{"formula": "PtNi", "sg": "I4₁/amd", "case": "(001) slab, d_slab = 5.7 Å", "xc": "DFT-LDA", "magnetic moment [μB per atom]": 0.3}
{"formula": "Al₃Ga₂InSbP₅", "sg": "R3", "xc": "mBJ", "direction-averaged hole mass mh (harmonic mean) [m_e]": 0.382}
{"formula": "Hf2VTe6", "sg": "C2/m", "case": "sheet, 1 layer", "xc": "r2SCAN+D3(BJ)", "N(E) within ~0.2 eV of EF [states/eV per atom]": 0.337, "spin polarisation of the electronic states near the Fermi level [%]": 55.49, "maximum local spin moment [μ_B]": 1.934}
{"formula": "CoWZrSi₂", "sg": "I4̄m2", "xc": "DFT (PBEsol)", "shear sound speed (polycrystalline) [km/s]": 2.471, "ΘD (elastic) [K]": 337.1}
{"formula": "W₃NbS₃Se₅", "sg": "P3m1", "case": "V_S⁰ (site 1 of 3), simulation box of 36 atoms", "xc": "HSE06 hybrid DFT", "N(E) within ~0.4 eV of EF [states/eV per atom]": 0.235}
{"formula": "VTiHf₂N₄", "sg": "R3̄m", "case": "(112̄0) slab, d_slab = 6.2 Å", "xc": "DFT (PBEsol)", "workfunction [eV]": 3.3}
{"formula": "Cu₂AgNi", "sg": "R3m", "xc": "DFT (PBEsol)", "unit cell dimension a [Å]": 2.625, "cell parameter along the c axis [Å]": 50.37, "mass density [g/cm^3]": 9.735, "⟨dNN⟩ [Å]": 2.509, "shortest interatomic distance d_min [Å]": 2.459}
{"formula": "Zn₄Pd₂Y", "sg": "P4₂/mnm", "case": "(100) slab, d_slab = 3.7 Å", "xc": "optB88-vdW", "remark": "doubtful: it includes the strain energy of another functional's geometry", "surface formation energy [J/m^2]": 1.3}